{"formula": "initially bare TiN(100), after 5.6 exchanges per nm² of N for O", "case": "one impact of a neutral 25 eV Ar atom, incident along the normal, aimed at a point 0.1 Å from the highest Ti atom, on a line that passes 0.10 Å from Ti 0.2 Å below the top and 1.94 Å from N at the top, slab at 0 K", "xc": "r2SCAN molecular dynamics", "remark": "not checked against measurements; one trajectory, not a mean", "final number of broken substrate bonds": 0.00}
{"formula": "bare monoclinic HfO2(-111)", "case": "one impact of a neutral 25 eV Ar atom, incident at 30° from the normal, on a line that passes 1.97 Å from O 1.0 Å below the top and 0.48 Å from Hf 1.5 Å below the top, slab at 0 K", "xc": "r2SCAN molecular dynamics", "remark": "not checked against measurements; one trajectory, not a mean", "final number of broken substrate bonds": 0.00}
{"formula": "non-crystalline SiO2 having 1.4 free OH groups per nm² of surface", "case": "one impact of a neutral 25 eV Ne atom, incident along the normal, aimed at a point 0.1 Å from the highest Si atom, on a line that passes 1.28 Å from O at the top and 1.96 Å from H 0.1 Å above the top, slab at 0 K", "xc": "r2SCAN molecular dynamics", "remark": "not checked against measurements; one trajectory, not a mean; a learned potential made the glass", "final number of broken substrate bonds": 0.00}